DFT results

According to SOGGA, Fr5Br2I3 (space group C2/m) has an effective mass of electrons of 0.31 m_0.
At the vdW-DF2 level, Si8P7N (space group Cm) (remark: doubtful: the gap is so narrow that the bands may be inverted) shows an effective mass of electrons of 0.51 m_0.
At the BLYP level, Mg4Zn4SeTe7 (space group Pmm2) shows an effective mass of electrons of 0.13 m_0.
At the GLLB-SC level, Sr3GeN3 (space group R-3) shows an effective mass of electrons of 0.84 m_0.
According to PBEsol+D3, B7N4P3 (space group Cm) has an effective mass of electrons of 0.47 m_0.
According to HSE06, AgZnPS4 (space group I-4) has an effective mass of electrons of 0.32 m_0.
At the TM level, SrH2PbO2Br2 (space group Cm) shows an effective mass of electrons of 0.59 m_0.
At the r2SCAN level, Sr2Sc2Ag2TeSe5 (space group Cm) shows an effective mass of electrons of 0.83 m_0.
According to HSE06, Ag2GaBS4 (space group C2) has an effective mass of electrons of 0.22 m_0.
According to rVV10, a two-dimensional crystal of ZrF4 (space group Ccce) (thickness of 2 layers) has an effective mass of electrons of 2.61 m_0.
At the rev-vdW-DF2 level, Ga2PbBr6 (space group R3) shows an effective mass of electrons of 0.47 m_0.
At the r2SCAN level, Hf4IrRh3As4 (space group P-43m) shows an effective mass of electrons of 0.14 m_0.
At the r²SCAN+D3(BJ) level, a two-dimensional crystal of Mo3S2Se3Te (space group Cm) (thickness of 2 layers) shows an effective mass of electrons of 0.53 m_0.
According to AM05, MgCdZn3Te5 (space group R3m) has an effective mass of electrons of 0.09 m_0.
At the r2SCAN level, Cd2Zn4S3Se3 (space group Cm) shows an effective mass of electrons of 0.14 m_0.
According to LDA, Cd3SSeTe (space group Cc) has an effective mass of electrons of 0.05 m_0.
According to HSE06, BaTa2Se6 (space group C2/m) has an effective mass of electrons of 0.78 m_0.
According to optB88-vdW, NaH3O2 (space group Pbca) has an effective mass of electrons of 0.49 m_0.
At the r²SCAN+SOC level, BeZnTe2 (space group Cm) shows an effective mass of electrons of 0.41 m_0.
At the r2SCAN level, CoS2Cl2 (space group C2/m) (remark: doubtful) shows an effective mass of electrons of 0.79 m_0.
At the LDA level, Tl2MnSnBr6 (space group R-3) (remark: doubtful) shows an effective mass of electrons of 0.90 m_0.
At the r2SCAN level, Al2S2Te (space group I41md) shows an effective mass of electrons of 0.50 m_0.
At the HSEsol level, CuGaOS (space group P21/c) shows an effective mass of electrons of 0.21 m_0.
At the PBEsol level, PbHg3Se4 (space group Pmn21) (remark: doubtful) shows an effective mass of electrons of 0.98 m_0.
At the WC level, MgZn3S2Te2 (space group Pm) shows an effective mass of electrons of 0.14 m_0.
At the rev-vdW-DF2 level, a two-dimensional crystal of HfNAt (space group Pmmn) (thickness of 2 layers) shows an effective mass of electrons of 0.26 m_0.
At the SOGGA level, Al5As2Sb3 (space group R3m) shows an effective mass of electrons of 0.11 m_0.
At the vdW-DF3-opt1 level, Sr2Zn3O5 (space group Immm) shows an effective mass of electrons of 0.28 m_0.
At the PBEsol level, Mg6Zn2Se5STe2 (space group Fmm2) shows an effective mass of electrons of 0.17 m_0.
At the HISS level, a sheet of UO2F2 (space group R-3m) (2 layers) shows an effective mass of electrons of 4.88 m_0.
According to r²SCAN+D3(BJ)-ATM, a two-dimensional crystal of GeBiTe3 (space group P-31m) (thickness of 2 layers) has an effective mass of electrons of 0.12 m_0.
At the WC level, CdHgMg4S4Se2 (space group Pm) shows an effective mass of electrons of 0.15 m_0.